Computed values

Q: What does DFT-LDA give for TiSiC₂ (space group No. 160)?
A: The second-order elastic constant C33 is 410.6 GPa, the second-order elastic constant C44 is 22.91 GPa and the Hill-averaged Poisson ratio is 0.353.

Q: What does DFT (PBEsol) give for the Sr-Au-Zn-Sn compound SrAu₂ZnSn (space group No. 119)?
A: The second-order elastic constant C33 is 101.1 GPa, the second-order elastic constant C44 is 24.54 GPa, the polarization-averaged intraband plasma energy is 5.434 eV, the unscreened plasma energy in the basal plane is 5.724 eV, the ω_p ∥ c is 4.802 eV and the orientationally averaged ρλ figure of merit is 12.90 10⁻¹⁶ Ω m².

Task: estimate the HSE06 hybrid DFT result for the Hf-Ru-Al compound Hf₂RuAl₃ (space group No. 166).
Answer: second-order elastic constant C33 306.1 GPa, second-order elastic constant C44 110.9 GPa, Hill-averaged Poisson ratio 0.241, isotropic aggregate V_P 5.639 km s⁻¹, transverse wave speed c_T in a polycrystalline solid 3.292 km s⁻¹ and Debye temperature Θ_D from the average sound velocity 425.4 K

Task: estimate the HSE06 hybrid DFT result for CaFeCoP₂ (calcium iron cobalt phosphide) (space group No. 119).
Answer: second-order elastic constant C33 150.4 GPa, second-order elastic constant C44 126.3 GPa, Hill-averaged Poisson ratio 0.162, isotropic aggregate V_P 7.321 km s⁻¹, transverse wave speed c_T in a polycrystalline solid 4.651 km s⁻¹ and Debye temperature Θ_D from the average sound velocity 638.3 K